Computed values

## ordered InAs$_{0.4}$Sb$_{0.6}$ [#166]
PET-OMAD-S (machine-learned potential) results
remark: without LO-TO splitting
highest-frequency Γ mode without LO–TO splitting: 123 1/cm

## LuZnSn$_{2}$ [#129]
PET-OMAD-S (machine-learned potential) results
G$_{H}$: 30.93 GPa
VRH-averaged elastic modulus E: 81.38 GPa
elastic stiffness c11: 111.8 GPa
elastic stiffness c12: 67.01 GPa
elastic stiffness c13: 52.44 GPa
elastic stiffness c33: 98.83 GPa

## Mg$_{2}$Pt$_{3}$Si [#166]
MS-PBEl results
density of states N(E) averaged over approximately E$_{F}$ ± 0.2 eV: 0.239 states/eV per atom

## Ca$_{6}$In$_{2}$O [#225], -1% (110) biaxial strain
HSE06 results
density of states N(E) averaged over approximately E$_{F}$ ± 0.2 eV: 0.879 states/eV per atom
elastic strain energy: 1.302 meV per atom
mean in-plane stress (negative in compression): -0.739 GPa

## Zr$_{2}$Ti$_{2}$C$_{3}$ [#12], +3% shear, axes [001] and [010]
PBEsol results
density of states N(E) averaged over approximately E$_{F}$ ± 0.2 eV: 0.433 states/eV per atom
elastic strain energy: 5.597 meV per atom
shear stress: 4.560 GPa

## PtTaNbTe$_{6}$ [#8]
HSE06 results
remark: doubtful: it includes the strain energy of another functional's geometry
formation energy per atom: -0.50 eV per atom

## Pt$_{2}$CuAl$_{4}$ [#12]
PET-OMat-S (machine-learned potential) results
incompressibility: 115 GPa

## Mo$_{3}$TiS$_{7}$Te [#6]
optPBE-vdW results
formation energy per atom: -0.95 eV per atom

## NbSBr$_{2}$ [#5]
LDA results
formation energy per atom: -1.13 eV per atom

## MoCo$_{5}$Si$_{4}$ [#123], lattice parameters set to MoRu$_{5}$Si$_{4}$ values
PBEsol+SOC results
density of states N(E) averaged over approximately E$_{F}$ ± 0.2 eV: 0.589 states/eV per atom
highest spin magnetic moment among all atomic sites: 0.798 μB
maximum absolute m$_{orb}$ over all atomic sites: 0.027 μB

## MnGeO2 [Cmc21]
r2SCAN+rVV10 results
magnetic moment per atom: 0.00 μB per atom

## nitronium nitrate (nitrogen pentoxide), under 2 GPa pressure
HSE06+D3 results
calculated band gap E$_{g}$: 3.13 eV

## Hf$_{2}$ZrSnS$_{8}$ [#1], under 0.5 GPa pressure
r2SCANh results
calculated band gap E$_{g}$: 1.46 eV

## Mn$_{5}$Fe$_{3}$ [#65]
MACE-MPA-0 (machine-learned potential) results
remark: without LO-TO splitting
highest-frequency Γ mode without LO–TO splitting: 197 1/cm

## TlZnI$_{3}$ [#12]
GW (G0W0 from r2SCAN) results
E$_{onset}$ (α = 10 μm⁻¹): 4.717 eV
589 nm reflectivity: 13.70 %
refractive index at 589 nm: 2.175
extinction coefficient k at 589 nm: 0.000
refractive index at 193 nm: 2.448
extinction coefficient k at 193 nm: 1.969

## CrCoPt$_{6}$ [#99], +2% biaxial strain parallel to (001), zero out-of-plane strain
PBEsol results
magnetic moment per atom: 0.00 μB per atom

## Cu$_{6}$Sn [#166]
GFN1-xTB (tight binding) results
atomic volume: 14.1 Å^3/atom

## MoRu$_{5}$ [#65]
PBEsol results
atomic volume: 13.7 Å^3/atom

## CrSb$_{2}$O$_{6}$ [#136]
TM results
magnetic moment per atom: 0.32 μB per atom

## C$_{3}$I$_{3}$Sb$_{3}$ [#167], under 3 GPa pressure
r2SCAN+rVV10 results
electron effective mass m*: 0.58 m₀

## ordered Ba$_{0.25}$Ca$_{0.75}$Se [#65]
MACE-MPA-0 (machine-learned potential) results
atomic volume: 29.4 Å^3/atom

## ZrTeFI [#160]
rVV10 results
atomic volume: 25.7 Å^3/atom

## Sr$_{2}$Pb$_{2}$Mg$_{2}$P$_{2}$BiSb [#8], lattice parameters set to Sr$_{2}$Ca$_{2}$Mg$_{2}$P$_{2}$BiSb values
PBEsol results
avg. NN distance r$_{NN}$: 2.800 Å
Pb-site bond distance averaged over the first neighbor shell: 2.755 Å

## Mn$_{2}$Al [#139], -0.5% (110) biaxial strain
PBEsol results
atomic volume: 11.1 Å^3/atom

## TaTi$_{2}$ [#227]
PBEsol results
magnetic moment per atom: 0.50 μB per atom

## LaIrSbO$_{6}$ [#149]
PBEsol results
density of states N(E) averaged over approximately E$_{F}$ ± 0.2 eV: 0.547 states/eV per atom
spin polarisation near the Fermi level: -76.81 %
highest spin magnetic moment among all atomic sites: 0.619 μB

## Sc$_{4}$AgNi$_{2}$Zn [#166]
SevenNet-0 (machine-learned potential) results
atomic volume: 17.6 Å^3/atom

## Sc$_{2}$InSe [#194]
PET-OMat-S (machine-learned potential) results
incompressibility: 67 GPa

## CaCu$_{4}$Sb$_{2}$ [#136]
PET-MAD-S 1.6 (machine-learned potential) results
incompressibility: 79 GPa

## Ca$_{3}$MgZn$_{2}$N$_{2}$As$_{2}$ [#6]
PET-OMat-S (machine-learned potential) results
G$_{H}$: 28.62 GPa
VRH-averaged elastic modulus E: 73.12 GPa
isotropic Poisson ratio (VRH): 0.278
v$_{L}$ (polycrystal): 4.824 km/s
polycrystalline shear wave velocity: 2.676 km/s
Debye temperature Θ$_{D}$ from the average sound velocity: 333.6 K

## NaLuRhSb [#111]
PBEsol results
formation energy per atom: -0.40 eV per atom

## C6H12N2O8 [P-1]
MS1 results
calculated band gap E$_{g}$: 4.17 eV